PBEsol predicts that Rb2Mg2AsBi in P4mm has a bulk modulus B_0 of 22 GPa.